Calculated properties

PET-OMat-S (machine-learned potential) run on MoOS (F-43m, no. 216), shear strain of +1.8% between the [001] and [110] directions finished: E(ε) − E(0) = 0.599 meV atom⁻¹, shear component of the stress tensor = 0.683 GPa
r²SCAN run on Si5Ge4Sn (R3m, no. 160), pressure: 2 GPa finished: lattice constant a = 3.948 Å, length of lattice vector c = 48.65 Å, mass density = 4.169 g cm⁻³, ⟨dNN⟩ = 2.397 Å, minimum first-shell coordination distance d_min of Ge = 2.380 Å, longest Ge–neighbour distance in the first coordination sphere = 2.522 Å